Calculated properties

Crystal  Space group  Method  Remark  Energy of mixing from HfSHBr and HfTeHBr in the R3m structure [meV/atom]
rhombohedral Hf4Te3SH4Br4  R3m  r2SCAN+rVV10  doubtful: it includes the strain energy of another functional's geometry  2.308